Calculated properties

We ran hybrid DFT (HSE06) on PaCoAgO4 [No. 74] and found that its sizes of the largest moments within atomic spheres (Co) is 2.62 μB.
We ran hybrid DFT (HSE06) on Tl5CrBr8 [Cmmm] and found that its sizes of the largest moments within atomic spheres (Cr) is 2.92 μB.